1. the reaction MoO2I* → MoO2* + I* on Mo(321): harmonic transition-state theory on r2SCAN+rVV10//rev-vdW-DF2 (remark: the same calculation in rev-vdW-DF2 missed its lab check on barriers) log10 of the forward rate constant in s⁻¹ (200 °C) 11.1, log10 of the forward rate constant in s⁻¹ (300 °C) 11.3, log10 of the forward rate constant in s⁻¹ (400 °C) 11.4, log10 of the backward rate constant in s⁻¹ (300 °C, per site at unit coverages) 2.8
2. elementary step Mo(NH$_3$)Br$_3$* → Mo(NH$_2$)Br$_3$* + H* on β-Mo$_2$N(001) (Mo/N termination): harmonic transition-state theory on RPBE//rev-vdW-DF2 (remark: the barrier may be far too high, as the path may not begin at the reactant's lowest pose) log10 of the forward rate constant in s⁻¹ (200 °C) 4.9, log10 of the forward rate constant in s⁻¹ (300 °C) 6.2, log10 of the forward rate constant in s⁻¹ (400 °C) 7.2, log10 of the backward rate constant in s⁻¹ (300 °C, per site at unit coverages) -1.5
3. I abstraction from adsorbed cyclo[C(CH$_2$CH$_3$)(SiI$_3$)CHCHCHCH] giving adsorbed cyclo[C(CH$_2$CH$_3$)(SiI$_2$)CHCHCHCH] and adsorbed I on Ru/Si-terminated CsCl-type RuSi(110): harmonic transition-state theory on rev-vdW-DF2 (remark: this method missed its lab check on barriers) log10 of the forward rate constant in s⁻¹ (200 °C) 8.6, log10 of the forward rate constant in s⁻¹ (300 °C) 9.3, log10 of the forward rate constant in s⁻¹ (400 °C) 9.8, log10 of the backward rate constant in s⁻¹ (300 °C, per site at unit coverages) -9.1, log10 of the reaction probability per collision from the gas (300 °C) 0.0
4. CH$_3$NC(CH$_3$)NCH$_2$O* → CH$_3$NC(CH$_3$)NCHO* + H* on Cu(111): harmonic transition-state theory on r2SCAN+rVV10//rev-vdW-DF2 (remark: the same calculation in rev-vdW-DF2 missed its lab check on barriers) log10 of the forward rate constant in s⁻¹ (200 °C) 5.2, log10 of the forward rate constant in s⁻¹ (300 °C) 6.6, log10 of the forward rate constant in s⁻¹ (400 °C) 7.6, log10 of the backward rate constant in s⁻¹ (300 °C, per site at unit coverages) 2.3
5. SiHCl$_3$_ads → SiCl$_3$_ads + H_ads on silicon-terminated Mo$_5$Si$_3$(110): harmonic transition-state theory on r2SCAN+rVV10//rev-vdW-DF2 (remark: the same calculation in rev-vdW-DF2 missed its lab check on barriers; the saddle is mainly another motion than the bond's breaking) log10 of the forward rate constant in s⁻¹ (200 °C) 11.7, log10 of the forward rate constant in s⁻¹ (300 °C) 11.8, log10 of the forward rate constant in s⁻¹ (400 °C) 11.8, log10 of the backward rate constant in s⁻¹ (300 °C, per site at unit coverages) 1.4, log10 of the reaction probability per collision from the gas (300 °C) -0.9
6. SiClF$_2$_ads → SiF$_2$_ads + Cl_ads on silicon-terminated CoSi$_2$(111): harmonic transition-state theory on optB88-vdW//rev-vdW-DF2 (remark: the same calculation in rev-vdW-DF2 missed its lab check on barriers) log10 of the forward rate constant in s⁻¹ (200 °C) 7.8, log10 of the forward rate constant in s⁻¹ (300 °C) 8.6, log10 of the forward rate constant in s⁻¹ (400 °C) 9.2, log10 of the backward rate constant in s⁻¹ (300 °C, per site at unit coverages) 11.4
7. reaction Ru(EtCp)(dmpd)* + H* → Ru(dmpd)* + EtCpH* on Ru(0001), EtCpH: 1-ethylcyclopentadiene, dmpd: 2,4-dimethylpentadienyl: harmonic transition-state theory on r2SCAN+rVV10//rev-vdW-DF2 (remark: the same calculation in rev-vdW-DF2 missed its lab check on barriers; an adsorbed state has a lower form, perhaps behind a barrier; the path may rise further; only an estimate, as no saddle converged) log10 of the forward rate constant in s⁻¹ (200 °C, per site at unit coverages) 2.4, log10 of the forward rate constant in s⁻¹ (300 °C, per site at unit coverages) 3.9, log10 of the forward rate constant in s⁻¹ (400 °C, per site at unit coverages) 5.0
8. CHCHC(ads) → C$_2$H$_2$(ads) + C(ads) on θ-CuAl$_2$(001) with Al termination: harmonic transition-state theory on RPBE//rev-vdW-DF2 log10 of the forward rate constant in s⁻¹ (200 °C) 0.0, log10 of the forward rate constant in s⁻¹ (300 °C) 2.2, log10 of the forward rate constant in s⁻¹ (400 °C) 3.8, log10 of the backward rate constant in s⁻¹ (300 °C, per site at unit coverages) 6.2
9. reaction Mo(C6H6)* → Mo(cyclo[CCHCHCHCHCH])* + H* on Si-terminated Mo3Si(110): harmonic transition-state theory on RPBE//rev-vdW-DF2 log10 of the forward rate constant in s⁻¹ (200 °C) -5.6, log10 of the forward rate constant in s⁻¹ (300 °C) -2.5, log10 of the forward rate constant in s⁻¹ (400 °C) -0.2, log10 of the backward rate constant in s⁻¹ (300 °C, per site at unit coverages) 4.7
10. the reaction Mo(C6H6)* → Mo(cyclo[CCHCHCHCHCH])* + H* on Si-terminated hexagonal MoSi2(10-11): harmonic transition-state theory on optB88-vdW//rev-vdW-DF2 (remark: the same calculation in rev-vdW-DF2 missed its lab check on barriers) log10 of the forward rate constant in s⁻¹ (200 °C) -6.8, log10 of the forward rate constant in s⁻¹ (300 °C) -3.3, log10 of the forward rate constant in s⁻¹ (400 °C) -0.8, log10 of the backward rate constant in s⁻¹ (300 °C, per site at unit coverages) -0.1
11. CH$_2$* + O* → CH* + OH* step on the (110) surface of W: harmonic transition-state theory on r2SCAN+rVV10//rev-vdW-DF2 (remark: the same calculation in rev-vdW-DF2 missed its lab check on barriers) log10 of the forward rate constant in s⁻¹ (200 °C, per site at unit coverages) 0.8, log10 of the forward rate constant in s⁻¹ (300 °C, per site at unit coverages) 2.9, log10 of the forward rate constant in s⁻¹ (400 °C, per site at unit coverages) 4.4, log10 of the backward rate constant in s⁻¹ (300 °C, per site at unit coverages) 6.1
12. Al(CH$_3$CH(CH$_3$)O)(CH$_3$)(ad) → Al(CH$_3$)(ad) + CH$_3$CH(CH$_3$)O(ad) on γ-TiAl(110) (Al termination): harmonic transition-state theory on rev-vdW-DF2 (remark: this method missed its lab check on barriers) log10 of the forward rate constant in s⁻¹ (200 °C) 7.0, log10 of the forward rate constant in s⁻¹ (300 °C) 7.9, log10 of the forward rate constant in s⁻¹ (400 °C) 8.6, log10 of the backward rate constant in s⁻¹ (300 °C, per site at unit coverages) 8.8
13. reaction Ir(EtCp)* + H* → Ir* + EtCpH* on Ir(211), EtCpH: 1-ethylcyclopentadiene: harmonic transition-state theory on RPBE//rev-vdW-DF2 (remark: the saddle is only one stage's, and another may be higher; DFT didn't follow the whole path) log10 of the forward rate constant in s⁻¹ (200 °C, per site at unit coverages) -0.8, log10 of the forward rate constant in s⁻¹ (300 °C, per site at unit coverages) 1.8, log10 of the forward rate constant in s⁻¹ (400 °C, per site at unit coverages) 3.6, log10 of the backward rate constant in s⁻¹ (300 °C, per site at unit coverages) 5.1
14. reaction Ti(NH3)CpCl2* → TiCpCl2* + NH3* on N/Ti-terminated TiN(100): harmonic transition-state theory on rev-vdW-DF2 (remark: this method missed its lab check on barriers) log10 of the forward rate constant in s⁻¹ (200 °C) 12.5, log10 of the forward rate constant in s⁻¹ (300 °C) 12.6, log10 of the forward rate constant in s⁻¹ (400 °C) 12.6, log10 of the backward rate constant in s⁻¹ (300 °C, per site at unit coverages) 4.1
15. IrCl(CO)$_3$* dissociation to Ir(CO)$_3$* + Cl* on Si-terminated IrSi(011) (cell axes ordered b < a < c): harmonic transition-state theory on rev-vdW-DF2 (remark: this method missed its lab check on barriers; it probably has a faster way to split) log10 of the forward rate constant in s⁻¹ (200 °C) 8.2, log10 of the forward rate constant in s⁻¹ (300 °C) 8.8, log10 of the forward rate constant in s⁻¹ (400 °C) 9.1, log10 of the backward rate constant in s⁻¹ (300 °C, per site at unit coverages) 1.9, log10 of the reaction probability per collision from the gas (300 °C) 0.0
16. reaction CCCC* → 2 C2* on Si-terminated MnP-type RhSi(011) (axes b < a < c): harmonic transition-state theory on optB88-vdW//rev-vdW-DF2 (remark: the same calculation in rev-vdW-DF2 missed its lab check on barriers) log10 of the forward rate constant in s⁻¹ (200 °C) -11.0, log10 of the forward rate constant in s⁻¹ (300 °C) -6.9, log10 of the forward rate constant in s⁻¹ (400 °C) -4.0, log10 of the backward rate constant in s⁻¹ (300 °C, per site at unit coverages) 1.5